Simulation summary

Task: estimate the r2SCAN-D4//ωB97X-D3(BJ) result for the gas-phase dissociative ionization e⁻ + SiCl2(OEt) → SiCl(OEt) + Cl⁺ + 2 e⁻ (remark: not checked against measurements).
Answer: thermochemical threshold at 0 K 16.03 eV

Task: estimate the B2GP-PLYP-D3(BJ)//ωB97X-D3(BJ) result for the gas-phase dissociative electron attachment e⁻ + ZnCl(NMe2) → ZnCl + NMe2⁻ (remark: not checked against measurements).
Answer: thermochemical threshold at 0 K 2.39 eV

Task: estimate the ωB97M-V//ωB97X-D3(BJ) result for the gas-phase ion-pair formation e⁻ + Ru(dmbd)(CO) → Ru(CO)⁻ + dmbd⁺ + e⁻ (dmbd: 2,3-dimethylbutadiene) (remark: not checked against measurements).
Answer: thermochemical threshold at 0 K 9.98 eV

Task: estimate the PBE0-D3(BJ)//ωB97X-D3(BJ) result for the gas-phase dissociative ionization e⁻ + GaH3(NMe3) → GaH2(NMe3) + H⁺ + 2 e⁻ (remark: not checked against measurements).
Answer: thermochemical threshold at 0 K 17.06 eV

Task: estimate the PBE0-D3(BJ)//ωB97X-D3(BJ) result for the gas-phase DEA channel SiCl₃(NCO) + e⁻ → SiCl₃⁻ + NCO (remark: not checked against measurements).
Answer: thermochemical threshold at 0 K 2.15 eV

Task: estimate the r2SCAN-D4//ωB97X-D3(BJ) result for dissociative electron capture by gaseous YI₂ to give YI + I⁻ (remark: not checked against measurements).
Answer: thermochemical threshold at 0 K 1.00 eV

Task: estimate the B2GP-PLYP-D3(BJ)//ωB97X-D3(BJ) result for the electron-induced dipolar dissociation of gaseous Mn(OH)₂ into Mn(OH)⁺ and OH⁻ (remark: not checked against measurements).
Answer: thermochemical threshold at 0 K 10.07 eV

Q: What does r2SCAN-D4//ωB97X-D3(BJ) give for the gas-phase ion-pair formation e⁻ + Ir(Me-amd) → Ir⁻ + Me-amd⁺ (rearranged) + e⁻ (Me-amd: N,N'-dimethylacetamidinato) (remark: not checked against measurements)?
A: The thermochemical threshold at 0 K is 9.69 eV.

Task: estimate the B2GP-PLYP-D3(BJ)//ωB97X-D3(BJ) result for dissociative electron capture by gaseous MoSF to give MoF + S⁻ (remark: not checked against measurements).
Answer: thermochemical threshold at 0 K 2.66 eV

Q: What does PBE0-D3(BJ)//ωB97X-D3(BJ) give for electron ionization of gaseous GaF₃(C₂H₄) with neutral loss of GaF₃ to leave C₂H₄⁺ and 2 free electrons (remark: not checked against measurements)?
A: The thermochemical threshold at 0 K is 10.93 eV.

Q: What does B2GP-PLYP-D3(BJ)//ωB97X-D3(BJ) give for the gas-phase dissociative electron attachment e⁻ + Mg(OH)(OtBu) → Mg(OtBu)⁻ + OH (remark: not checked against measurements)?
A: The thermochemical threshold at 0 K is 3.44 eV.

Q: What does B2GP-PLYP-D3(BJ)//ωB97X-D3(BJ) give for the gas-phase dissociative ionization e⁻ + InCl(NEtMe) → InCl + NEtMe⁺ (rearranged) + 2 e⁻ (remark: not checked against measurements)?
A: The thermochemical threshold at 0 K is 5.71 eV.

Q: What does PBE0-D3(BJ)//ωB97X-D3(BJ) give for the gas-phase dissociative ionization e⁻ + GeClBr → GeBr + Cl⁺ + 2 e⁻ (remark: not checked against measurements)?
A: The thermochemical threshold at 0 K is 17.00 eV.

Task: estimate the r2SCAN-D4//ωB97X-D3(BJ) result for the gas-phase dissociative electron attachment e⁻ + HfCl3(NEt2) → HfCl3⁻ + NEt2 (remark: not checked against measurements).
Answer: thermochemical threshold at 0 K 2.92 eV

Task: estimate the B2GP-PLYP-D3(BJ)//ωB97X-D3(BJ) result for the ion-pair process e⁻ + RuH₂(CO) → [RuH₂]⁻ + [CO]⁺ + e⁻ (gas phase) (remark: not checked against measurements).
Answer: thermochemical threshold at 0 K 15.77 eV

Q: What does CCSD(T)//ωB97X-D3(BJ) give for the gas-phase DI process e⁻ + Ba(OH)₂ → 2e⁻ + Ba(OH)⁺ + OH (remark: not checked against measurements)?
A: The thermochemical threshold at 0 K is 9.03 eV.